{"formula": "V_O defect in the vicinity of the polar-face 4H-SiC/nitrided SiO2 interface", "case": "interface 2: nitrided SiO2/4H-SiC(000-1), C face, depth into amorphous SiO2: 5.4 Å, site coordination: 2 Si", "xc": "TASK", "remark": "one site in one model; the carrier is trapped on other atoms nearby; its rebonding leaves an atom further out short of a bond; the same calculation in HSE06 missed its lab check", "transition level above valence band of 4H-SiC (+1/0) [eV]": 1.36}